formula, space group, system, method, remark, result
gas-phase reaction SiI3OCH(CH2N(CH3)2)(CH3) → CH3N(CH3)CH2CHCH2 + SiI3OH, -, -, rev-vdW-DF2//PBE0-D3(BJ), the same calculation in ωB97M-V missed its lab check on main-group barriers, activation enthalpy at 298 K (one step) 185.7 kJ/mol
"surface reaction CH2OH_ads → CHOH_ads + H_ads on RhAl(110), Al/Rh termination", -, -, rev-vdW-DF2, not checked against measurements, reaction energy (each species adsorbed separately) 0.14 eV
diamond cubic Si, -, Ga substitutional, DD-RSH-CAM, a further charge may be stable; this method missed its lab check, highest stable charge 0.00 e; lowest stable charge -1 e
La2Ni3, Cmce, "geometry optimized at the r²SCAN level, axis convention a < c < b", r²SCAN + spin-orbit coupling + Boltzmann transport with a constant relaxation time, the same calculation in r2SCAN missed its lab check on Hall coefficients for a constant mean free path; the mean Hall coefficient's sign depends on the scattering that is assumed, ordinary weak-field Hall coefficient at 295 K (negative if electron-like) (field along a) 1.55 ×10⁻¹⁰ m³/C; ordinary weak-field Hall coefficient at 295 K (negative if electron-like) (field along b) 4.39 ×10⁻¹⁰ m³/C; ordinary weak-field Hall coefficient at 295 K (negative if electron-like) (field along c) -1.10 ×10⁻¹⁰ m³/C; ordinary weak-field Hall coefficient at 295 K (negative if electron-like) (averaged over directions) 1.61 ×10⁻¹⁰ m³/C
"MeSH adsorbed on hydroxylated monoclinic ZrO2(-111), with 4.5 bridging OH per nm²", -, "adsorbed without dissociation, 0.75/nm²", r²SCAN+rVV10 in VASP, "not checked against measurements; at best metastable, as a reacted form is lower in r2SCAN+rVV10", adsorption energy (negative if bound) -0.89 eV
bare a-InGaZnO4, -, "N atom (bonded to 2 C and Hf, and to Ga of the surface) of intact adsorbed Hf(NMe2)4, coverage 0.86 × 10¹⁴ cm⁻²", r²SCAN on r²SCAN+rVV10 geometries, "one small patch, and a learned potential made the glass; partly dissociated, with a bond stretched by over 18%", "Bader charge of N (ground state) -1.28 e; Bader charge of N (with the core hole, counting its charge) -1.21 e; adsorbate's gain of Bader electrons with the core hole (which overstates the charge transfer) 0.24"
a free-standing (101) film of 5 cation layers cut from tetragonal (P42/nmc) HfO2, -, "indexed on a 3.6 × 3.6 × 5.2 Å cell, with 2 H2O taken up on each face per 45 Å² cell", r²SCAN+rVV10, not checked against measurements; it may have no barrier to the lower form; only metastable, "spacing between cation layers 1 and 2 (counted from the surface, mean of both faces) 2.947 Å; spacing between cation layers 2 and 3 (counted from the surface, mean of both faces) 2.936 Å"
"V_O defect in amorphous In-Ga-Zn oxide, In/Ga/Zn = 10/1/1", -, "177-atom model no. 5, E_F = E_CBM, chemical potential from ½O2", HISS, a learned potential made the glass; not checked against measurements, formation energy at the most stable site (charge +2) 2.34 eV; formation energy at the most stable site (charge 0) 2.35 eV
gas-phase reaction MoH2Cp2 + SiF(OSiH3)3 → MoHCp2F + SiH(OSiH3)3, -, second reactant: a molecular model of a fluoride; surface modeled: silica, transition-state theory with Eckart tunneling on PW6B95-D3(BJ)//ωB97X-D3(BJ), not checked against measurements, "log10 of the rate constant in cm³ molecule⁻¹ s⁻¹ (100 °C, high-pressure limit) -40.2; log10 of the rate constant in cm³ molecule⁻¹ s⁻¹ (200 °C, high-pressure limit) -35.2; log10 of the rate constant in cm³ molecule⁻¹ s⁻¹ (300 °C, high-pressure limit) -31.9; log10 of the rate constant in cm³ molecule⁻¹ s⁻¹ (400 °C, high-pressure limit) -29.6"
the gas-phase dissociation MoO2Cl(OMe) → MoOCl(OMe) + O, -, -, B2GP-PLYP-D3(BJ)//ωB97X-D3(BJ), not checked against measurements, bond dissociation energy at 0 K 6.63 eV
Al3O3N (amorphous), -, "one Ar atom, most stable site in a single supercell, center 2.08 Å from the nearest unperturbed host atom, shortest guest–host distance d(Ar–Al) = 2.39 Å, static", r²SCAN+rVV10, a learned potential made the glass, harmonic wavenumber of the guest with the glass held still (highest mode) 290 cm-1; harmonic wavenumber of the guest with the glass held still (2nd highest mode) 220 cm-1; harmonic wavenumber of the guest with the glass held still (3rd highest mode) 160 cm-1
hexagonal GaN, -, "gallium–nitrogen divacancy (Va_{Ga}–Va_{N}), ground-state structure at each charge state q", HSE06, not checked against measurements, transition level above the valence band top at a hydrostatic volume change of -1.5% (0/-1) 1.225 eV; transition level above the valence band top at a hydrostatic volume change of +1.5% (0/-1) 1.590 eV; transition level above the valence band top at -2% biaxial strain in the (001) plane (0/-1) 0.983 eV; transition level above the valence band top at +2% biaxial strain in the (001) plane (0/-1) 1.684 eV; transition level above the valence band top at -1% strain under uniaxial stress along [100] in the most favourable orientation (0/-1) 1.266 eV; transition level above the valence band top at +1% strain under uniaxial stress along [100] in the most favourable orientation (0/-1) 1.448 eV